Calculated properties

Formula & Symmetry & Functional & Calculated least direct gap [eV] \\
\hline
KBePO4 & Pna21 & DFT-HSE06 & 7.21 \\